Simulation summary

formula  symmetry  system  theory  IP [eV]
Y3ScO6  #206  (110) surface, top layer YO2, then Sc2O2, from the bulk band edges  r2SCAN  5.72
Cd3ZnO4  #31  (110) surface, top layer ZnO, then CdO, from the bulk band edges  HSE06  6.76